Al2Te3 (C2/c)
functional: r2SCAN meta-GGA
atomic volume: 27.9 Å³/atom